First-principles data

Within DFT-r2SCAN, Nb3Mn2Ga3 in Immm is found to have a Curie–Weiss temperature of -929 K.

Within r2SCAN+SOC, Ni2PdPt8 in C2/m is found to have a MAE density of 1.80 MJ/m³, a magnetocrystalline anisotropy energy of 0.90 meV per magnetic atom, an anisotropy field Ba of 14 T, a magnetic hardness parameter of 4.70 and a BH_max limit of 20 kJ/m³.

Within DFT-HSE06, a Pr-on-Na substitution (Pr_{Na}) in RbNa2BO3 in Pmmn (remark: further charges may be stable; 4f levels left out) is found to have an E_CBM - E(+/0) of 0.24 eV.

CuGaTe2 in R3m was studied in r2SCAN+rVV10, where its root mean square atomic displacement (Cu, ∥ c, 298 K) equals 0.138 Å, its rms vibrational amplitude of copper in a direction perpendicular to c at 298 K equals 0.127 Å, its root mean square atomic displacement (Ga, ∥ c, 298 K) equals 0.109 Å, its rms vibrational amplitude of gallium in a direction perpendicular to c at 298 K equals 0.119 Å, its root mean square atomic displacement (Te, ∥ c, 298 K) equals 0.106 Å and its rms vibrational amplitude of tellurium in a direction perpendicular to c at 298 K equals 0.109 Å.